## tetragonal La₂Pd₂Pt₅Sb in P4/mbm, tetragonal
r2SCAN meta-GGA results
ε_2 at 0.5 eV excluding the intraband (Drude) term: 42
ε_2 at 0.75 eV excluding the intraband (Drude) term: 45
ε_2 at 1 eV excluding the intraband (Drude) term: 40
ε_2 at 1.25 eV excluding the intraband (Drude) term: 36
ε_2 at 1.5 eV excluding the intraband (Drude) term: 30
ε_2 at 2 eV excluding the intraband (Drude) term: 26

## orthorhombic ordered Ta₀.₅Nb₀.₅Au in Cmm2, orthorhombic
r2SCAN meta-GGA results
mean Bader atomic volume of tantalum: 16.7 Å3
mean Bader atomic volume of niobium: 15.8 Å3
mean Bader atomic volume of gold: 19.0 Å3

## trigonal ordered Ba₀.₅Ca₀.₅ZnGa in P-3m1, trigonal
r2SCAN meta-GGA results
unscreened plasma frequency: 3.61 eV
rms band velocity at the Fermi level: 5.66 ×10⁵ m/s
bulk resistivity × electron mean free path: 23.0 ×10⁻¹⁶ Ω m²
minimum unscreened plasma frequency: 3.29 eV
maximum Drude plasma frequency: 3.75 eV
resistivity–mean free path product along the best axis: 21.4 ×10⁻¹⁶ Ω m²

## orthorhombic La₂Zn₅Al₃ in Ibam, orthorhombic
r2SCAN meta-GGA results
K_0: 78 GPa

## tetragonal Mg₄In₄Sn in I4/mmm, tetragonal
r2SCAN meta-GGA results
bare Drude plasma energy: 7.62 eV
minimum unscreened ħω_p over polarizations: 7.16 eV
lowest plasmon energy ħω_pl: 11.70 eV
−ε_1/ε_2 at 633 nm: 1.3
fraction of incident sunlight absorbed by an opaque specimen: 15 %
VLT (10 nm film): 12 %

## SrHg in Pm-3m
r2SCAN meta-GGA results
mean Bader atomic volume of strontium: 21.4 Å3
mean Bader atomic volume of mercury: 41.1 Å3

## MgCrF5 in C2/c
r2SCAN+U results
remark: elastically unstable
elastic stiffness C11: 212 GPa
elastic stiffness C12: 20.7 GPa
elastic stiffness C13: 68.3 GPa
elastic stiffness C22: 177 GPa
elastic stiffness C23: 46.6 GPa
elastic stiffness C33: 156 GPa

## Sc2Pd2GaAl3 in Cm
r2SCAN meta-GGA results
ε_2 at 0.5 eV excluding the intraband (Drude) term: 42
ε_2 at 0.75 eV excluding the intraband (Drude) term: 29
ε_2 at 1 eV excluding the intraband (Drude) term: 30
ε_2 at 1.25 eV excluding the intraband (Drude) term: 32
ε_2 at 1.5 eV excluding the intraband (Drude) term: 26
ε_2 at 2 eV excluding the intraband (Drude) term: 19